Calculated properties

| Crystal | Space group | System | Theory | Remark | Result |
|---|---|---|---|---|---|
| Ge$_3$Si$_2$C$_3$ | Pm, No. 6 | +2.4% equibiaxial strain in (100), other strain components zero | DFT (PBEsol) | doubtful | energy relative to the unstrained cell 13.88 meV/atom |
| 1T-hafnium disulfide | - | +2.4% equibiaxial strain in (0001), other strain components zero | PET-MAD-S 1.6+D3(BJ) (machine-learned potential) | - | energy relative to the unstrained cell 12.72 meV/atom; mean in-plane stress, positive in tension 3.619 GPa |
| Hf$_4$Sn$_2$SiGeO$_{16}$ | P-4m2, No. 115 | -1.6% [110] uniaxial strain | DFT (r2SCAN) | - | energy relative to the unstrained cell 1.159 meV/atom; uniaxial stress, positive in tension -1.766 GPa |
| Sc$_5$InN$_6$ (scandium indium nitride) | P2/m, No. 10 | uniaxial [010] strain of +2%, laterally clamped | MACE-MPA-0 (machine-learned potential) | - | energy relative to the unstrained cell 5.643 meV/atom; uniaxial stress, positive in tension 7.580 GPa |
| rock-salt silver chloride | - | -0.75% [110] uniaxial strain | DFT (PBEsol) | - | energy relative to the unstrained cell 0.062 meV/atom; uniaxial stress, positive in tension -0.121 GPa |
| Sn$_3$S$_4$Se$_2$ | P3m1, No. 156 | +3.6% equibiaxial strain in (0001), other strain components zero | LAK | doubtful: it includes the strain energy of another functional's geometry | energy relative to the unstrained cell -3.961 meV/atom |
| NaSbSeTe | - | two-dimensional structure, uniaxial ε = +2.4% along the shortest lattice translation | SevenNet-l3i5 (machine-learned potential) | - | energy relative to the unstrained cell 1.792 meV/atom; uniaxial stress, positive in tension 1.022 N/m |
| Sr2TiNbO6 | P4/mmm | +2.25% biaxial strain in the (001) plane | MACE-MPA-0 (machine-learned potential) | - | energy relative to the unstrained cell 13.75 meV/atom; mean in-plane stress, positive in tension 7.221 GPa |
| Co2HfSi2 | I4/mmm | +2.4% biaxial strain in the (001) plane | DFT (PBEsol) | doubtful | energy relative to the unstrained cell 15.10 meV/atom |
| CoCuGaSb (cobalt copper gallium antimonide) | Pmc2$_1$, No. 26 | +2% (001) biaxial strain | SevenNet-l3i5 (machine-learned potential) | - | energy relative to the unstrained cell 0.100 meV/atom; mean in-plane stress, positive in tension -0.181 GPa |
| NbWV$_2$O$_8$ (niobium tungsten vanadium oxide) | P2/m, No. 10 | uniaxial [100] strain of +1.5%, laterally clamped | MACE-MPA-0 (machine-learned potential) | doubtful: it relaxed to a cell whose proportions differ from the given one's by over 8% | energy relative to the unstrained cell 1.678 meV/atom; uniaxial stress, positive in tension 3.057 GPa |
| intermetallic AuCuSn$_2$ | P3m1, No. 156 | -1.2% (0001) biaxial strain | CHGNet 0.3.0 (machine-learned potential) | - | energy relative to the unstrained cell 1.123 meV/atom; mean in-plane stress, positive in tension -0.629 GPa |
| SiGe3C4 | P-43m | +1.5% biaxial strain in the (111) plane | GFN1-xTB (tight binding) | - | energy relative to the unstrained cell 6.760 meV/atom; mean in-plane stress, positive in tension 5.819 GPa |
| Fe3AlO6 | R3 | -1.6% uniaxial strain along [0001] | SevenNet-l3i5 (machine-learned potential) | - | energy relative to the unstrained cell 1.830 meV/atom; uniaxial stress, positive in tension -3.565 GPa |
| TiO$_2$ (titanium dioxide) | Fd-3m, No. 227 | -1.5% (110) biaxial strain | Buckingham (force field) | - | energy relative to the unstrained cell 2.404 meV/atom; mean in-plane stress, positive in tension -0.981 GPa |
| Y3AlO6 | Cm | -2.4% biaxial strain in the (001) plane | PET-OMAD-S (machine-learned potential) | - | energy relative to the unstrained cell 10.68 meV/atom; mean in-plane stress, positive in tension -5.258 GPa |